Computed values

Ti2Ru3As2 (R3m), (10-11) surface, ending in As over Ru, Ti, Ru, As and Ru by r²SCAN -> work function 4.4 eV
rhombohedral Pd6Te(0001) slab (R-3m), terminated by a half layer of Te, with Pd beneath by r²SCAN -> work function 4.7 eV
tetragonal GeS3Y4(1 0 1) slab (I4/mmm), terminated by a half layer of YS, with YS and YGe beneath by r²SCAN -> work function 2.4 eV
Y5SbTe5 (C2/m), (001) surface, ending in Te over YTe by r2SCAN+rVV10 -> work function 4.8 eV
orthorhombic PdScY(1 0 0) slab (Pnma), Y-terminated, with Sc beneath by r²SCAN -> work function 2.8 eV
cubic NbO7V2(1 1 1) slab (Pa-3), terminated by 3 O, with V beneath by r²SCAN -> work function 5.7 eV
monoclinic MoTa7(1 1 2) slab (C2/m), MoTa7-terminated, with MoTa7 beneath by r²SCAN -> work function 4.8 eV
CePt2B (P6222), (10-11) surface, ending in CePt over Pt by r²SCAN -> work function 3.2 eV
L21 GeMnPd2(1 1 0) slab, GeMnPd2-terminated, with GeMnPd2 beneath by r²SCAN -> work function 4.5 eV
Sr2AgZn7 (P-4m2), (100) surface, ending in SrAgZn3 over SrZn4 by r²SCAN -> work function 3.5 eV
tetragonal HfMnRhZr(0 0 1) slab (P4mm), Zr-terminated, with Mn beneath by r²SCAN -> work function 3.9 eV
AgGeSeS2 (C2/m), (20-1) surface, ending in Se over Ag by r2SCAN+rVV10 -> work function 5.4 eV